Simulation summary

formula	symmetry	case	theory	remark	¹⁷⁷Hf isotropic hyperfine parameter a_iso [MHz]	axial part (A∥ − A_iso)/2 of the ¹⁷⁷Hf hyperfine tensor [MHz]
o-HfO2	Pca2_1, no. 29	oxygen–titanium defect pair (O_i–Ti_Hf), charge -1, spin 1/2, about C1 symmetry, nucleus: Hf with 8 O at 2.08 to 2.46 Å, 2.09 Å from the atom with the most spin	PBEsol on HSE06 geometries	this charge is never the stable one; the electron may be partly the host's own; the isotropic part lacks core polarization	-18.4	0.83